Task: estimate the PBEsol result for In₄AlPN₄ in Imm2, no. 44.
Answer: shear modulus (Hill average) 51.43 GPa, Young's modulus (Hill average) 135.4 GPa, highest zone-centre vibration of the computed cell 657.1 cm⁻¹, energy of mixing from In4AlP5 and In4AlN5 in the Imm2 structure 92.90 meV/atom, Poisson's ratio (Hill average) 0.316 and Vickers hardness (empirical estimate) 7.766 GPa

Task: estimate the PET-OMat-S (machine-learned potential) result for In₃Al₃As₄Sb₂ in Cm, no. 8.
Answer: shear modulus (Hill average) 26.34 GPa, Young's modulus (Hill average) 67.30 GPa, Poisson's ratio (Hill average) 0.277, Vickers hardness (empirical estimate) 3.978 GPa, longitudinal speed of sound in a polycrystal 4.271 km/s and transverse speed of sound in a polycrystal 2.371 km/s

Task: estimate the PET-OMAD-S+D3(BJ) (machine-learned potential) result for Cs₂Sn₂Br₅Cl in Pmc2₁, no. 26.
Answer: shear modulus (Hill average) 8.19 GPa, Young's modulus (Hill average) 21.47 GPa, highest zone-centre vibration of the computed cell 185.5 cm⁻¹, Poisson's ratio (Hill average) 0.310, longitudinal speed of sound in a polycrystal 2.504 km/s and transverse speed of sound in a polycrystal 1.313 km/s

Q: What does PBEsol give for LaSO₃Cl in P2₁/m, no. 11?
A: The shear modulus (Hill average) is 13.77 GPa, the Young's modulus (Hill average) is 37.39 GPa, the highest zone-centre vibration of the computed cell is 991.1 cm⁻¹, the Poisson's ratio (Hill average) is 0.358, the longitudinal speed of sound in a polycrystal is 4.432 km/s and the transverse speed of sound in a polycrystal is 2.086 km/s.

Q: What does LDA give for CuHg2InSe4 in I-4?
A: The shear modulus (Hill average) is 19.15 GPa, the Young's modulus (Hill average) is 52.12 GPa, the elastic constant C11 is 76.96 GPa, the elastic constant C12 is 55.33 GPa, the elastic constant C13 is 54.91 GPa and the elastic constant C33 is 76.11 GPa.

Task: estimate the SevenNet-l3i5 (machine-learned potential) result for Mg₆AgSn in P4/mmm, no. 123.
Answer: shear modulus (Hill average) 10.50 GPa, Young's modulus (Hill average) 29.18 GPa, elastic constant C11 58.14 GPa, elastic constant C12 38.28 GPa, elastic constant C13 37.45 GPa and elastic constant C33 55.23 GPa

Task: estimate the PBEsol result for CuCdAlSe3 in Cm.
Answer: shear modulus (Hill average) 22.94 GPa, Young's modulus (Hill average) 61.50 GPa, Poisson's ratio (Hill average) 0.341, longitudinal speed of sound in a polycrystal 4.268 km/s and transverse speed of sound in a polycrystal 2.098 km/s

Task: estimate the PET-OMat-S (machine-learned potential) result for Sc₃AuIn₂ in P4/mmm, no. 123.
Answer: shear modulus (Hill average) 35.86 GPa, Young's modulus (Hill average) 92.43 GPa, elastic constant C11 103.4 GPa, elastic constant C12 53.59 GPa, elastic constant C13 61.58 GPa and elastic constant C33 95.31 GPa

Q: What does PET-OMAD-S (machine-learned potential) give for Sc₂InAl₂N₅ in R-3m, no. 166?
A: The shear modulus (Hill average) is 145.5 GPa, the Young's modulus (Hill average) is 355.6 GPa, the elastic constant C11 is 431.8 GPa, the elastic constant C12 is 132.2 GPa, the elastic constant C13 is 85.29 GPa and the elastic constant C33 is 452.0 GPa.

Task: estimate the PBEsol result for B2NP in Pmn21.
Answer: shear modulus (Hill average) 204.2 GPa, Young's modulus (Hill average) 471.8 GPa, Poisson's ratio (Hill average) 0.155, Vickers hardness (empirical estimate) 30.83 GPa and longitudinal speed of sound in a polycrystal 12.44 km/s

Q: What does PET-MAD-S 1.6 (machine-learned potential) give for V₄Rh₄Zn₃In in I4mm, no. 107 (remark: doubtful: the cell is unstable against strain in DFT)?
A: The shear modulus (Hill average) is 58.11 GPa, the Young's modulus (Hill average) is 151.3 GPa, the Poisson's ratio (Hill average) is 0.302, the longitudinal speed of sound in a polycrystal is 4.763 km/s, the transverse speed of sound in a polycrystal is 2.539 km/s and the elastic Debye temperature is 348.6 K.

Q: What does PET-OMat-S (machine-learned potential) give for Pd₅Zn in Cmmm, no. 65?
A: The shear modulus (Hill average) is 39.22 GPa, the Young's modulus (Hill average) is 108.4 GPa, the Poisson's ratio (Hill average) is 0.382, the longitudinal speed of sound in a polycrystal is 4.327 km/s, the transverse speed of sound in a polycrystal is 1.890 km/s and the elastic Debye temperature is 257.3 K.